DFT results

## cesium rubidium potassium arsenide (CsRb3K2As2) (space group P3m1), at 1 GPa
GGA-PBEsol results
lowest optical phonon at the zone centre (negative if imaginary): 40.11 cm⁻¹

## CdGaAlSSe3 (space group P1), -1% biaxial strain in the (001) plane
HSE results
longest distance from Cd to its first shell of neighbours: 2.649 Å
strain normal to the (001) plane: 1.099 %

## MgZn4Se2Te3 (space group I-4m2)
r²SCAN results
formation energy: -0.8 eV per atom

## Cd7S2Se2Te3 (space group R3m)
PET-OMat-S+D3(BJ) (machine-learned potential) results
volume: 30 Å³ per atom